Calculated properties

Crystal; Space group; Functional; Result
Y2Zn3; Cmcm, orthorhombic; DFT-r2SCAN; "density ρ 5.796 g/cm3; average nearest-neighbour interatomic distance 2.745 Å; length of lattice vector a 3.672 Å; lattice constant b 26.55 Å; length of lattice vector c 4.396 Å; mean separation ⟨d⟩ between zinc and its 2 closest neighbors 2.558 Å"
La2Ir3Hg; R-3m, rhombohedral; DFT-r2SCAN; "density ρ 14.47 g/cm3; average nearest-neighbour interatomic distance 2.899 Å; length of lattice vector a 5.633 Å; length of lattice vector c 13.22 Å; mean separation ⟨d⟩ between iridium and its 12 closest neighbors 3.016 Å"
Sb2SnTe5; P1, triclinic; HSE06+D3; "density ρ 5.219 g/cm3; average nearest-neighbour interatomic distance 2.776 Å; length of lattice vector a 7.012 Å; lattice constant b 7.302 Å; length of lattice vector c 7.488 Å; mean separation ⟨d⟩ between tellurium and its 2 closest neighbors 2.795 Å"
Ti3MoGe8; Pm, monoclinic; DFT-r2SCAN; "density ρ 6.866 g/cm3; average nearest-neighbour interatomic distance 2.621 Å; length of lattice vector a 6.327 Å; lattice constant b 3.523 Å; length of lattice vector c 8.925 Å; lattice angle β of the conventional cell 93.92 °"
Hf3ZrRe8; P3m1; DFT-r2SCAN; "density ρ 17.11 g/cm3; average nearest-neighbour interatomic distance 2.731 Å; length of lattice vector a 5.250 Å; length of lattice vector c 8.604 Å; mean separation ⟨d⟩ between hafnium and its 16 closest neighbors 3.111 Å; mean separation ⟨d⟩ between zirconium and its 16 closest neighbors 3.115 Å"
Fe5Co3B8; Cm, monoclinic; DFT-PBEsol; "density ρ 7.357 g/cm3; average nearest-neighbour interatomic distance 1.951 Å; length of lattice vector a 7.841 Å; lattice constant b 5.992 Å; length of lattice vector c 5.212 Å; lattice angle β of the conventional cell 90.22 °"
Ag2SiSTe2; Cmc2_1, orthorhombic; DFT-HSE06; "density ρ 5.422 g/cm3; average nearest-neighbour interatomic distance 2.429 Å; length of lattice vector a 13.24 Å; lattice constant b 7.423 Å; length of lattice vector c 6.619 Å; mean separation ⟨d⟩ between silicon and its 4 closest neighbors 2.356 Å"
Sr2Ni4MgZn5; Cmmm, orthorhombic; DFT-r2SCAN; "density ρ 6.210 g/cm3; average nearest-neighbour interatomic distance 2.584 Å; length of lattice vector a 5.443 Å; lattice constant b 9.609 Å; length of lattice vector c 7.784 Å; mean separation ⟨d⟩ between zinc and its 8 closest neighbors 2.618 Å"